Computed values

[r²SCAN] W3MoN6(013) surface (P21): γ_surf = 2.27 J/m2